Simulation summary

When Na2MgGeO4 (Pc) (at 600 K) is calculated with r²SCAN, the cubic-to-harmonic force ratio in percent at classical thermal displacements is 25, the percent of heat-carrying phonon scattering due to four-phonon processes is 14 and the wave-like tunneling share of κL in percent is 19.

We ran r²SCAN with spin–orbit coupling on p-type transport in KCu2NbS4 (Ama2) and found that its Seebeck coefficient α for a doping density of 1e+18/cm³ at 600 K is 737 uV/K, its Seebeck coefficient α for a doping density of 1e+19/cm³ at 600 K is 539 uV/K, its Seebeck coefficient α for a doping density of 1e+20/cm³ at 600 K is 342 uV/K and its Seebeck coefficient α for a doping density of 1e+21/cm³ at 600 K is 154 uV/K.

When p-type transport in Mg2HgTe3 (Cc) is calculated with r²SCAN with spin–orbit coupling, the (S²σ/τ)_max at T = 300 K is 7.2 ×10¹⁰ W/(m K² s), the (S²σ/τ)_max at T = 600 K is 20 ×10¹⁰ W/(m K² s) and the (S²σ/τ)_max at T = 900 K is 31 ×10¹⁰ W/(m K² s).

We ran r²SCAN+U on CoRhAsO6 (P-31c) and found that its average vibrational frequency of the cobalt atoms is 187 1/cm, its average vibrational frequency of the rhodium atoms is 278 1/cm, its average vibrational frequency of the arsenic atoms is 272 1/cm and its average vibrational frequency of the oxygen atoms is 484 1/cm.